{"formula": "MnTi2S6", "sg": "P-3m1", "xc": "HSE06", "formation energy from the elements [eV/atom]": -1.16}
{"formula": "Mn1 Os1", "sg": "Pmma", "xc": "r2SCAN", "formation energy from the elements [eV/atom]": -0.06}